First-principles data

Task: estimate the r2SCAN result for LiGaSi2N4 (I-4).
Answer: B0 198 GPa

Q: What does r2SCAN give for ZrGa2 (Cmcm)?
A: The B0 is 106 GPa.